Computed values

* Pb2HfNbO6 [Fm-3m]: MS1 density of states within about 0.2 eV of the Fermi level 0.437 states/eV per atom
* Ni3Si [Pm-3m]: PBEsol density of states within about 0.2 eV of the Fermi level 0.553 states/eV per atom, mean Fermi velocity 1.504 10⁵ m/s, shear modulus (Hill average) 119.2 GPa, Young's modulus (Hill average) 306.9 GPa, elastic constant C11 355.6 GPa, elastic constant C12 183.6 GPa [measured: Young's modulus 139.3 GPa]
* Ti5Se4 [I4/m], pressurized to 2.5 GPa: SOGGA density of states within about 0.2 eV of the Fermi level 0.678 states/eV per atom
* Ru2CoAgAl6 [Amm2]: HISS density of states within about 0.2 eV of the Fermi level 0.242 states/eV per atom